Simulation summary

Within MACE-MPA-0 (machine-learned potential), Mg6S2Se3Te (P3m1, no. 156) (remark: without LO-TO splitting) is found to have a maximum zone-center phonon frequency (no LO-TO splitting) of 359 1/cm. intermetallic TaW2 (Fmmm, no. 69) (-2.4% biaxial strain in the (001) plane) was studied in EAM (force field), where its cell volume per atom equals 16 Å3/atom. Li4AsH (I41/a, no. 88) (-2.25% uniaxial strain along [001]) was studied in PBEsol, where its hole effective mass (harmonic mean over directions) equals 1.010 m_e, its E_strain equals 1.435 meV per atom and its σ (uniaxial, tension positive) equals -1.375 GPa. Gd3ZnC (gadolinium zinc carbide) (Pm-3m, no. 221) was studied in PBE, where its density equals 7.567 g/cm³, its mean NN distance equals 2.674 Å, its a-axis lattice constant equals 4.939 Å and its average Zn-site bond length (12 nearest neighbors) equals 3.493 Å. Within PET-OMat-S (machine-learned potential), Na6NAs (P-6m2, no. 187) is found to have a min. optical phonon freq. at Γ (imag. as negative) of -96.00 1/cm. Within PBEsol, Ni4GeSi3 (Amm2, no. 38) (-0.75% biaxial strain in the (001) plane) is found to have a calculated E_gap of 0.0 eV. Within r2SCAN, intermetallic FePtPd2 (Fm-3m, no. 225) is found to have a magnetization M of 1.0 μB per atom. Within MACE-MPA-0 (machine-learned potential), FeCoB (Ima2) is found to have an arithmetic mean of the Voigt and Reuss shear moduli of 150.3 GPa and a Hill Young's modulus E_H of 372.9 GPa. RuPdSi2 (ruthenium palladium silicide) (P21, no. 4) was studied in SevenNet-l3i5 (machine-learned potential), where its min. optical phonon freq. at Γ (imag. as negative) equals 91.85 1/cm. Ce2YScO6 (cerium yttrium scandium oxide) (P3m1, no. 156) (at 6 GPa) was studied in PBE, where its maximum local spin moment equals 0.816 μ_B. HfTi2Nb3N6 (hafnium titanium niobium nitride) (C2/m, no. 12) (+2% uniaxial strain along [001], other dimensions held) was studied in SevenNet-0 (machine-learned potential), where its E_strain equals 5.065 meV per atom and its σ (uniaxial, tension positive) equals 7.490 GPa. LiCuSb (lithium copper antimonide) (P63mc, no. 186) was studied in PBE, where its density of states N(E) averaged over approximately E_F ± 0.2 eV equals 0.451 states/eV per atom. Within SevenNet-l3i5 (machine-learned potential), Sc2ZrSiO7 (Cm) is found to have a min. optical phonon freq. at Γ (imag. as negative) of 83.57 1/cm. YMnNbO6 (P312) was studied in PBE+U, where its maximum local spin moment equals 3.060 μ_B. Within PBEsol, NiCoB2 (nickel cobalt boride) (P21/m, no. 11) is found to have an a-axis lattice constant of 3.881 Å, a lattice parameter b of 2.966 Å, a c of 5.354 Å, a density of 7.507 g/cm³, a mean NN distance of 1.940 Å and a conventional unit cell angle β of 90.77 degrees. Ba2TiSnO6 (barium titanium tin oxide) (I4/mmm, no. 139) (on the lattice of Sr2TiSnO6) was studied in LDA, where its mean NN distance equals 2.094 Å and its average Ba-site bond length (12 nearest neighbors) equals 2.783 Å. Within PBE, Zr3Ta2Nb2N7 (R3m) is found to have a cell volume per atom of 11 Å3/atom. SiGe (Imm2) (+2% biaxial strain in the (001) plane, other dimensions held) was studied in GFN1-xTB (tight binding), where its E_strain equals 9.932 meV per atom and its half-trace of the in-plane stress tensor (compression negative) equals 3.242 GPa. TaNbP2 (tantalum niobium phosphide) (P-6m2, no. 187) (+2.25% biaxial strain in the (0001) plane) was studied in PBEsol, where its lattice strain perpendicular to the (0001) planes equals -1.618 %. MnBi2P2I2 (R-3m, no. 166) (-1.5% biaxial strain in the (0001) plane) was studied in LDA, where its cell volume per atom equals 25 Å3/atom. Co3HgC (Pm-3m) was studied in revPBE, where its density of states N(E) averaged over approximately E_F ± 0.2 eV equals 1.131 states/eV per atom, its spin polarization near the Fermi level equals -48.21 % and its maximum local spin moment equals 0.506 μ_B. Zr2Nb2CN3 (I4/mmm, no. 139) (at 10 GPa) was studied in r2SCAN, where its cell volume per atom equals 11 Å3/atom. Within r2SCAN, intermetallic Fe3Ni2 (C2/m, no. 12) is found to have a cell volume per atom of 11 Å3/atom. Within LDA, YSc2Al3N6 (yttrium scandium aluminum nitride) (C2, no. 5) is found to have an electron band mass of 0.34 m_e.